DFT results

With r²SCAN Berry phase and orbital centroids, we obtain for hBN with C on B(-1,0) B(0,0) N(-1,-1) N(1,1) at (+2, 0)% strain a Stark dipole of 17.4 D.